First-principles data

When 1T-hafnium diselenide (#164) is calculated with optPBE-vdW, the incompressibility is 30 GPa.
When SnPt2SeS2 (C2/m) is calculated with DFT (r2SCAN), the E_f is -0.46 eV per atom.
We ran hybrid DFT (HSE06) on ordered Sn0.5Ge0.5Pb2 (#8) and found that its near-Fermi-level density of states (DOS, window half-width ≈ 0.2 eV) is 0.169 states/eV per atom.
When SrCuSF (#129) is calculated with DFT (PBEsol), the incompressibility is 77 GPa.